When MoO2Cl2 adsorbed on aminated (001) facet of monoclinic HfO2 with bridge sites occupied by NH2 at 3.8 groups/nm² and OH at 3.8 groups/nm² (1.06 nm² periodic slab, gas held at 10 Pa) is calculated with transition-state theory on ωB97M-V//r²SCAN+rVV10 (remark: not checked against measurements; the slab has a lower form), the log10 of the equilibrium fractional coverage by the intact molecule at 250 °C, ignoring reactions is 0.0. When H2 adsorbed on amorphous Ta2O5 with 4.7 OH per nm², carrying the product of O-H* + Ru(cymene)(chd) → O-Ru(cymene)(chd·H)* (1.27 nm² cell, gas at 10 Pa) is calculated with transition-state theory on rev-vdW-DF2//r²SCAN+rVV10 (remark: not checked against measurements; one patch of a glass that a learned potential made; the slab has a lower form), the log10 of the equilibrium fractional coverage by the intact molecule at 250 °C, ignoring reactions is -8.0.